DFT results

[r2SCAN] ZrNbSb [Pnma, No. 62], (112) surface plane: γ_surf = 1.58 J/m2
[r2SCAN] Bi₁₅Mg₃₂TaO₇₂ [P3, No. 143]: V/N = 11.4 Å³/atom
[r2SCAN] NbW₈ [I4/mmm, No. 139], (211) surface plane: γ_surf = 3.72 J/m2
[r2SCAN+rVV10] AgInSiSe4 [I-4]: shear elastic modulus = 13 GPa, Young's modulus of elasticity = 36 GPa
[r2SCAN] La3Ga5ZrO14 [P321]: net spin moment = 0.00 μ_B/atom
[r2SCAN+rVV10] Sm5Bi4Te [I4/m] (remark: 4f moments left out): net spin moment = 0.00 μ_B/atom
[r2SCAN+rVV10] Li₃LaGa₂ [C2/m, No. 12]: net spin moment = 0.00 μ_B/atom
[r2SCAN] CdZnSeS [I2₁2₁2₁, No. 24]: density ρ = 5.03 g/cm3, energy above the lowest-energy combination of other phases = 35 meV per atom, E_coh = 2.84 eV atom⁻¹
[r2SCAN] Co5Ga [C2/m]: shear elastic modulus = 77 GPa, Young's modulus of elasticity = 203 GPa
[r2SCAN+rVV10, against HSE06's band edges] BaSn2S3 [P21/m], interstitial Co: depth of the donor charge transition level from the CBM = 0.72 eV, acceptor ionization energy = 1.27 eV, depth ΔE of the deepest defect level from the closer of Ec and Ev = 0.72 eV
[HSE06] Zr₇GeV₁₆O₅₆ [R3̄, No. 148]: theoretical smallest direct gap = 4.05 eV, theoretical band gap with SOC = 4.03 eV
[r2SCAN+rVV10] MgRhIn₄ [I4/mcm, No. 140], along: 0 0 1: ideal tensile strength = 5.4 GPa, ε at σ_max in tension = 24 %